Computed values

1. Si0.5Ge0.5(100), with OH on each dimer's Si and H on its Ge, on alternate sides of the row versus amorphous HfO2 with 6.7 OH per nm², initial uptake of MoO2Cl2 with no inhibitor, precursor at 10 Pa: transition-state theory on r²SCAN+rVV10 (no better than guessing on published processes) (remark: this method missed its lab check on sticking probabilities; first steps on ideal surfaces, not a film's selectivity; one patch of a glass that a learned potential made; this approach missed its lab check on selectivity; uptake on hydroxylated SiGe may be too low) log10 of the adsorption rate ratio hydroxylated SiGe/HfO₂ at 250 °C -2.3, log10 of the adsorption rate ratio hydroxylated SiGe/HfO₂ at 400 °C -2.8, log10 of the adsorption rate ratio hydroxylated SiGe/HfO₂ at 550 °C -3.1